First-principles data

compound & system & functional & remark & core-level W 4f7/2 binding energy (from the Fermi level, calibrated to one measured line) [eV] & core-level W 4f7/2 binding-energy shift (relative to the substrate's own line) [eV] \\
\hline
clean (110) surface of tungsten & surface W atom (bonded to 10 W, and to C and Al of the adsorbate; 0.1 Å above the adsorbate-free surface's top heavy atom; one of 2 alike) beside intact adsorbed AlMe3, 0.88 nm⁻² coverage & RPBE ΔSCF on r2SCAN+rVV10 geometries & its lab check passed, but had no case like this; at best metastable, as a reacted form is lower & 31.24 & -0.15 \\